Computed values

substitutional Mn on the Ru site of the Σ9(221)[11̄0] symmetric tilt grain boundary in CsCl-type RuAl (3.75 solute atoms per nm²) was studied in LDA + Landauer transport (remark: the same calculation in r2SCAN missed its lab check on pure metals' clean boundaries; what a magnetic solute adds depends strongly on the functional; may not be converged), where its AR_↑ equals 2.34 fΩ m² and its spin-down RA product equals 2.45 fΩ m².
Within LDA + Landauer transport, Mn at the Σ19 (331) symmetric tilt grain boundary about [11̄0] in fcc Cu (substituting for Cu, 3.59 solute atoms per nm²) (remark: the same calculation in r2SCAN missed its lab check on pure metals' clean boundaries; what a magnetic solute adds depends strongly on the functional; may not be converged) is found to have an AR_↑ of 0.566 fΩ m² and a spin-down RA product of 1.04 fΩ m².